Calculated properties

Within DFT-PBEsol, the (11-20) face of Rh2Ru (P-3m1) (5.3 Å film) is found to have a theoretical band gap of 0.0 eV.
BeSr3N2O (P4/mmm) was studied in DFT-HSE06, where its theoretical band gap equals 2.1 eV.
Within MGGAC, the (11-20) face of Zn2Ca2SiGe (P-6m2) (8.4 Å film) is found to have an electron affinity of 3.2 eV.
Zn6S2Se3Te (Cm) was studied in DFT-HSE06, where its theoretical widest gap near the Fermi level equals 2.118 eV and its theoretical gap between filled and empty levels equals 2.118 eV.
Al3NiCoRh (P3m1) was studied in DFT-r2SCAN (remark: doubtful: it includes the strain energy of another functional's geometry), where its formation energy equals -0.8 eV/atom.
Within DFT-r2SCAN, a Re(Au) center in purple plague (Al2Au) (1 in 16) is found to have a lattice constant a of 6.015 Å, a mean distance from the doped site to its 8 nearest neighbours of 2.524 Å and a change in volume per atom of 0.222 %.
Within vdW-DF3-opt1, a thin film exposing the (10-10) face of Ni3Ti3GeSi2 (about 10 Å thick (on the ordered crystal's own axes)) is found to have a work function of 3.9 eV.
Within AM05, ordered Hf0.5Zr0.5N (P321) (remark: doubtful: it includes the strain energy of another functional's geometry) is found to have an energy of mixing from ZrN and HfN in the P-62m structure of 2.509 meV/atom.